Calculated properties

At the DFT-r2SCAN level, hexagonal Zr5IrSb3 (P63/mcm, No. 193) shows an elastic shear modulus of 61 GPa and a Young's modulus (Y) of 157 GPa.

At the r2SCAN+U level, orthorhombic Na2VO3 (Cmc21, No. 36) shows an elastic shear modulus of 36 GPa and a Young's modulus (Y) of 93 GPa.

According to DFT-PBEsol, Zr2InC MAX phase has an elastic shear modulus of 89 GPa and a Young's modulus (Y) of 217 GPa.

According to DFT-r2SCAN, Sr4TiTa3O12 (Cmmm) has an elastic shear modulus of 99 GPa and a Young's modulus (Y) of 253 GPa.